Simulation summary

Within CHGNet 0.3.0 (machine-learned potential), Ba6InGaO10 [#121] (+1.5% biaxial strain in the (001) plane) is found to have a lowest optical phonon at the zone centre (negative if imaginary) of -80.23 cm⁻¹. Mg6CdZn [#139] was studied in PET-OMat-S (machine-learned potential), where its lowest optical phonon at the zone centre (negative if imaginary) equals 67.07 cm⁻¹.